At the ωB97M-V//ωB97X-D3(BJ) level, the metathesis reaction WCl6 + BH3 → WHCl5 + BH2Cl in the gas phase (remark: not checked against measurements) shows an enthalpy change of the reaction at 298 K of -31.7 kJ mol⁻¹, a reaction Gibbs energy Δ_rG at 100 °C and 1 bar of -49.4 kJ mol⁻¹, a reaction Gibbs energy Δ_rG at 200 °C and 1 bar of -54.1 kJ mol⁻¹, a reaction Gibbs energy Δ_rG at 300 °C and 1 bar of -58.7 kJ mol⁻¹ and a reaction Gibbs energy Δ_rG at 400 °C and 1 bar of -63.3 kJ mol⁻¹.
At the r2SCAN-D4//ωB97X-D3(BJ) level, the gas-phase insertion MoH2Cp2 + SiF2 → MoH(SiHF2)Cp2 (remark: the same calculation in ωB97M-V missed its lab check on transition metals' reaction enthalpies) shows an enthalpy change of the reaction at 298 K of -207.8 kJ mol⁻¹.
According to r2SCAN-D4//PBE0-D3(BJ), the gas-phase reaction BiH2(tBu) → BiH + isobutane (remark: not checked against measurements; spin-orbit coupling is treated only roughly) has a reaction enthalpy ΔH_r at T = 298 K of -25.1 kJ mol⁻¹.
At the ωB97M-V//PBE0-D3(BJ) level, the gas-phase reaction RhCp(chd) + NH3 → Rh(NH2)(chd) + CpH (chd: 1,3-cyclohexadiene) (remark: not checked against measurements) shows a reaction enthalpy ΔH_r at T = 298 K of 205.4 kJ mol⁻¹, a Δ_rG (298 K, 1 bar) of 195 kJ mol⁻¹, a Δ_rG (500 K, 1 bar) of 187 kJ mol⁻¹ and a Δ_rG (700 K, 1 bar) of 179 kJ mol⁻¹.
According to PW6B95-D3(BJ)//ωB97X-D3(BJ), the gas-phase reaction SiCl(CH3)3 + Si(OH)(OSiH3)3 → Si(OH)(CH3)3 + SiCl(OSiH3)3 (second reactant: a molecular model of a lone silanol; surface modeled: silica) (remark: not checked against measurements) has an enthalpy change of the reaction at 298 K of 23.4 kJ mol⁻¹.
At the ωB97M-V//ωB97X-D3(BJ) level, the metathesis reaction MoOCl4 + Zn(C2H5)2 → MoO(C2H5)Cl3 + Zn(C2H5)Cl in the gas phase (remark: not checked against measurements) shows an enthalpy change of the reaction at 298 K of -101.6 kJ mol⁻¹, a reaction Gibbs energy Δ_rG at 100 °C and 1 bar of -101.2 kJ mol⁻¹, a reaction Gibbs energy Δ_rG at 200 °C and 1 bar of -101.4 kJ mol⁻¹, a reaction Gibbs energy Δ_rG at 300 °C and 1 bar of -101.6 kJ mol⁻¹ and a reaction Gibbs energy Δ_rG at 400 °C and 1 bar of -101.8 kJ mol⁻¹.
According to CCSD(T)//PBE0-D3(BJ), the gas-phase reaction RuH2(PF3)4 + NH3 → RuH(NH2)(PF3)4 + H2 (remark: not checked against measurements; a species has a lower, rearranged form) has a reaction enthalpy ΔH_r at T = 298 K of 193.0 kJ mol⁻¹.
At the rev-vdW-DF2//PBE0-D3(BJ) level, the gas-phase reaction CH3CH(CH3)NHCCH → CH3CHNHCCH + CH3 (remark: not checked against measurements) shows a reaction enthalpy Δ_rH at T = 298 K of 333.3 kJ mol⁻¹.
According to PW6B95-D3(BJ)//ωB97X-D3(BJ), the addition channel of the gas-phase WOCl4 + N2H4 reaction leading to W(NH2NH)(OH)Cl4 (remark: not checked against measurements) has an enthalpy change of the reaction at 298 K of -37.2 kJ mol⁻¹.
According to PBE0-D3(BJ)//ωB97X-D3(BJ), the metathesis reaction AlH(CH3)2 + SiH2Cl2 → Al(CH3)2Cl + SiH3Cl in the gas phase (remark: not checked against measurements) has an enthalpy change of the reaction at 298 K of -78.2 kJ mol⁻¹.
At the ωB97M-V//PBE0-D3(BJ) in PySCF level, the gas-phase reaction ZrBr3 → ZrBr2 + Br (remark: not checked against measurements; a ground state's spin is unsure) shows a reaction enthalpy Δ_rH at T = 298 K of 434.4 kJ mol⁻¹.
At the PW6B95-D3(BJ)//ωB97X-D3(BJ) level, the metathesis reaction YCl3 + Si2H6 → YHCl2 + SiH3SiH2Cl in the gas phase (remark: not checked against measurements) shows an enthalpy change of the reaction at 298 K of 147.9 kJ mol⁻¹.
At the ωB97M-V//PBE0-D3(BJ) level, the gas-phase reaction SiF3(NHMe) → SiHF3 + HN=CH2 (remark: not checked against measurements) shows a reaction enthalpy ΔH_r at T = 298 K of 184.3 kJ mol⁻¹, a Δ_rG (298 K, 1 bar) of 141 kJ mol⁻¹, a Δ_rG (500 K, 1 bar) of 111 kJ mol⁻¹ and a Δ_rG (700 K, 1 bar) of 82 kJ mol⁻¹.
According to ωB97M-V//ωB97X-D3(BJ), the metathesis reaction RhF6 + Al(CH3)2Cl → RhClF5 + Al(CH3)2F in the gas phase (remark: not checked against measurements) has an enthalpy change of the reaction at 298 K of -75.9 kJ mol⁻¹, a reaction Gibbs energy Δ_rG at 100 °C and 1 bar of -87.3 kJ mol⁻¹, a reaction Gibbs energy Δ_rG at 200 °C and 1 bar of -90.2 kJ mol⁻¹, a reaction Gibbs energy Δ_rG at 300 °C and 1 bar of -93.1 kJ mol⁻¹ and a reaction Gibbs energy Δ_rG at 400 °C and 1 bar of -95.9 kJ mol⁻¹.
According to r2SCAN-D4//ωB97X-D3(BJ), the gas-phase abstraction GeCl4 + CH3 → GeCl3 + CH3Cl has an enthalpy change of the reaction at 298 K of 36.4 kJ mol⁻¹.
At the r2SCAN-D4//ωB97X-D3(BJ) level, the gas-phase reaction Mo(CO)5 + B(OH)(OSiH3)2 → MoH(OB(OSiH3)2)(CO)5 (second reactant: a molecular model of boron's hydroxyl; surface modeled: silica) (remark: not checked against measurements; the product's new H bridges the metal and a ligand's carbon) shows an enthalpy change of the reaction at 298 K of 21.8 kJ mol⁻¹.
At the PBE0-D3(BJ) level, the gas-phase reaction SbEt3 + H2O → SbEt2(OH) + C2H6 (remark: not checked against measurements) shows a reaction enthalpy ΔH_r at T = 298 K of -37.6 kJ mol⁻¹ and a ΔS of reaction at T = 298 K and p = 1 bar of 13 J/(mol K).
At the optB88-vdW//PBE0-D3(BJ) level, the gas-phase reaction Sc(Me-amd)Cp2 → ScHCp2 + CH3NC(CH3)NCH2 (Me-amd: N,N'-dimethylacetamidinate) (remark: not checked against measurements) shows a reaction enthalpy Δ_rH at T = 298 K of 322.2 kJ mol⁻¹.
At the ωB97M-V//ωB97X-D3(BJ) (ωB97X-V for some structures) level, the gas-phase oxidative addition MoCp(CO)(NO) + H2O → MoHCp(OH)(CO)(NO) (remark: this method missed its lab check on transition metals' reaction enthalpies) shows an enthalpy change of the reaction at 298 K of -73.8 kJ mol⁻¹, a reaction Gibbs energy Δ_rG at 100 °C and 1 bar of -17.4 kJ mol⁻¹, a reaction Gibbs energy Δ_rG at 200 °C and 1 bar of -2.2 kJ mol⁻¹, a reaction Gibbs energy Δ_rG at 300 °C and 1 bar of 12.7 kJ mol⁻¹ and a reaction Gibbs energy Δ_rG at 400 °C and 1 bar of 27.5 kJ mol⁻¹.
At the PW6B95-D3(BJ)//ωB97X-D3(BJ) level, the homogeneous gas-phase protolytic reaction between SiH2Cl2 and (CH3)2NNH2 producing SiH2ClNHN(CH3)2 and HCl shows an enthalpy change of the reaction at 298 K of 23.9 kJ mol⁻¹.
According to ωB97M-V//PBE0-D3(BJ), the gas-phase reaction AlEt3 + H2O → AlEt2(OH) + C2H6 (remark: not checked against measurements) has a reaction enthalpy ΔH_r at T = 298 K of -151.6 kJ mol⁻¹, a Δ_rG (298 K, 1 bar) of -153 kJ mol⁻¹, a Δ_rG (500 K, 1 bar) of -155 kJ mol⁻¹ and a Δ_rG (700 K, 1 bar) of -157 kJ mol⁻¹.
At the PW6B95-D3(BJ)//ωB97X-D3(BJ) level, gas-phase abstraction from RhCl(PF3)2 by SiCl3 to form Rh(PF3)2 and SiCl4 (remark: the same calculation in ωB97M-V missed its lab check on transition metals' reaction enthalpies) shows an enthalpy change of the reaction at 298 K of -99.5 kJ mol⁻¹.
According to r2SCAN+rVV10//PBE0-D3(BJ), the gas-phase reaction Al(CH3CH(CH2)CH3)2(hfac) → Al(CH3CH(CH2)CH3)(hfac)(CH3) + CH3CHCH2 (hfac: hexafluoroacetylacetonate) (remark: not checked against measurements) has a reaction enthalpy Δ_rH at T = 298 K of 80.5 kJ mol⁻¹.
According to CCSD(T)//ωB97X-D3(BJ), the oxo-transfer reaction WOF4 + CO → WF4 + CO2 in the gas phase (remark: the same calculation in ωB97M-V missed its lab check on transition metals' reaction enthalpies) has an enthalpy change of the reaction at 298 K of 174.6 kJ mol⁻¹.
According to PW6B95-D3(BJ)//ωB97X-D3(BJ), the gas-phase reaction Hf(CH3O)3Cp + HOSiH2OSiH2OH → Hf(OSiH2OSiH2OH)(CH3O)3 + CpH (second reactant: a molecular model of a pair of neighbouring silanols; surface modeled: silica) (remark: not checked against measurements; the new group bends back onto the metal, which a surface may not allow) has an enthalpy change of the reaction at 298 K of -44.1 kJ mol⁻¹.
According to PBE0-D3(BJ), the gas-phase reaction Bi(OtBu)3 → Bi(OH)(OtBu)2 + Me2C=CH2 (remark: not checked against measurements) has a reaction enthalpy ΔH_r at T = 298 K of 64.1 kJ mol⁻¹ and a ΔS of reaction at T = 298 K and p = 1 bar of 192 J/(mol K).
According to PBE0-D3(BJ)//ωB97X-D3(BJ), the gas-phase reaction MoOCl4 + cyclo[CH2SiH2CH2SiH2] → MoO(CH2SiH2CH2SiH2Cl)Cl3 (second reactant: a molecular model of a carbosilane ring of two Si; surface modeled: a low-k organosilicate) (remark: not checked against measurements) has an enthalpy change of the reaction at 298 K of -105.9 kJ mol⁻¹.
According to r2SCAN-D4//ωB97X-D3(BJ), the gas-phase addition RuO4 + N2H4 → RuO3(NH2NH)(OH) (remark: not checked against measurements; a species has a lower, rearranged form) has an enthalpy change of the reaction at 298 K of -14.0 kJ mol⁻¹.
At the ωB97M(2)//PBE0-D3(BJ) level, the gas-phase reaction BH2(NEtMe) → BH2(NHMe) + C2H4 (remark: not checked against measurements) shows a reaction enthalpy ΔH_r at T = 298 K of 84.1 kJ mol⁻¹.
At the CCSD(T)//PBE0-D3(BJ) level, the gas-phase reaction SiI3OCH(CH2N(CH3)2)(CH3) → SiI3OCH(CH2NCH3)(CH3) + CH3 (remark: not checked against measurements; a species has a lower, rearranged form) shows a reaction enthalpy Δ_rH at T = 298 K of 307.8 kJ mol⁻¹.
At the PW6B95-D3(BJ)//ωB97X-D3(BJ) level, the gas-phase reaction CH3CH2OH + SiCl(OSiH3)3 → HCl + Si(OSiH3)3(OCH2CH3) (second reactant: a molecular model of a chloride; surface modeled: silica) (remark: not checked against measurements) shows an enthalpy change of the reaction at 298 K of -19.6 kJ mol⁻¹.
At the r2SCAN-D4//PBE0-D3(BJ) level, the gas-phase reaction HfCp2(OtBu)2 → HfCp2(OH)(OtBu) + Me2C=CH2 (remark: not checked against measurements) shows a reaction enthalpy ΔH_r at T = 298 K of 68.7 kJ mol⁻¹.